First-principles data

Crystal & Case & Functional & Remark & E_seg at the most stable site (reference: most stable site in bulk Rh, negative = bound) [eV] \\
\hline
C at the Σ5 (001) twist grain boundary in fcc Rh & 1.38 solute atoms per nm² & RPBE & the same calculation in r2SCAN missed its lab check & -0.46 \\